Calculated properties

We ran PBEsol on the antipolar Pbca phase of ZrO2 with La substituted on 6.25% of the cation sites and 1.56% of the O sites vacant for charge compensation (in-plane lattice fixed to the polar phase's (001) plane at -1% biaxial strain, most stable orientation of this phase, one Zr30La2O63 special quasirandom structure) (remark: not checked against measurements) and found that its shortest axis of the pseudocubic unit cell is 5.025 Å, its length of the middle pseudocubic axis is 5.141 Å and its pseudocubic long-axis length is 5.231 Å.